First-principles data

crystal & space group & functional & net magnetic moment μ [Bohr magnetons per atom] \\
\hline
Bi$_{4}$Hg$_{3}$MgBa$_{2}$ & P$\bar{4}$m2, no. 115 & r2SCAN+rVV10 & 0.00 \\
BiNaRb$_{2}$F$_{6}$ & Fm$\bar{3}$m, no. 225 & HSEsol & 0.00 \\
Re$_{3}$AgSe$_{5}$ & P$\bar{1}$, no. 2 & r2SCAN+rVV10 & 0.00 \\
V$_{3}$NbO$_{8}$ & Immm, no. 71 & r2SCAN+U & 0.33 \\
Sn$_{4}$La$_{3}$Li$_{4}$ & Immm, no. 71 & r²SCAN & 0.00 \\
K$_{2}$BN$_{2}$ & I4/mmm, no. 139 & r²SCAN & 0.00 \\
HfZrIr6 & P4/mmm & r²SCAN & 0.00 \\
PdNi$_{3}$O$_{4}$ & R$\bar{3}$m, no. 166 & r2SCAN+U & 0.00 \\
Mn$_{2}$CoF$_{6}$ & C2/m, no. 12 & r2SCAN+U & 0.00 \\
B$_{2}$O$_{3}$ & Cc, no. 9 & HSE & 0.00 \\
AlTiTaO6 & P42nm & r²SCAN & 0.00 \\
perovskite-type Rh$_{3}$EuB & - & GGA-PBE & 1.19 \\